| compound | space group | system | theory | atomic volume [Å³/atom] |
|---|---|---|---|---|
| Zr3S2SeTe3 | R3 | - | rev-vdW-DF2 | 27 |
| MoTiGe | Pnma | - | DFT (PBEsol) | 15 |
| Au3Ag2MgSr | C2 | - | MACE-MPA-0 (machine-learned potential) | 21 |
| MnAl12 | Im-3 | -1.5% biaxial strain in the (001) plane | rMS-RPBEl | 16 |